formula; system; theory; remark; shortest distance from the molecule's Hf to an inhibitor's Cl [Å]; height of the precursor's Hf above the undisturbed layer's top heavy atom [Å]; net Bader charge of the adsorbed molecule [e]
OH-terminated amorphous HfO2 (6.7 OH nm⁻²); "HfCl4 adsorbed on a full inhibitor layer of dichlorodimethylsilane (bound by SiMe2Cl2 + H* → SiC2H6Cl* + HCl; 3.3 per nm²), 1.19 nm² supercell"; r2SCAN+rVV10; one patch of a glass that a learned potential made; 2.82; -0.4; -0.04